First-principles data

Crystal	Space group	Method	Result
La$_2$TeO$_5$	No. 14	r2SCAN meta-GGA	electron effective mass along [001] 1.4 m0; electron effective mass perpendicular to the bc plane 3.3 m0; electron effective mass m$_e$* along the b direction 3.9 m0
CaNiIr$_2$Ga$_4$	No. 166	r2SCAN meta-GGA	absorption cross section per particle volume (C$_{abs}$/V) for a small sphere immersed in water, 400 to 700 nm 20 μm²/μm³; absorption cross section per particle volume (C$_{abs}$/V) for a small sphere immersed in water, 700 to 1350 nm 5.5 μm²/μm³
CH$_{10}$Cl$_3$MnNO$_2$	No. 14	HSE06 hybrid DFT	largest magnitude of the magnetisation integrated over one Mn-centred atomic sphere 4.29 μB
Zr$_4$NiSi	No. 97	r2SCAN meta-GGA	L* (CIELAB colour) 77; CIELAB a* 3; b* -1; C* (CIELAB color) 3